Computed values

Calculations on CH3CH2OH(ads) on Ir(111) with an initial EtCp coverage of 1.9 per nm² (1.61 nm² surface supercell) with rev-vdW-DF2 yield a longest C–H bond in the adsorbed species of 1.11 Å, a carbon–carbon bond length in the adsorbate of 1.52 Å, an intra-adsorbate C–O bond length of 1.43 Å and an intra-adsorbate O–H bond length of 0.99 Å.
Calculations on adsorbed CH4 on Rh(100) with rev-vdW-DF2 yield a longest C–H bond in the adsorbed species of 1.11 Å.